Q: What does rev-vdW-DF2 give for the reaction Ru(CH2CCH2)* → Ru* + CH2CCH2* on Ru(0001) (remark: this method puts whole depositions too far uphill)?
A: The ΔE of reaction with adsorbates at infinite separation is -0.06 eV.

Task: estimate the rev-vdW-DF2 result for the elementary step Mo(CO)5* + * → Mo(CO)4* + CO* on Mo(110) (remark: this method puts whole depositions too far uphill).
Answer: ΔE of reaction with adsorbates at infinite separation -0.51 eV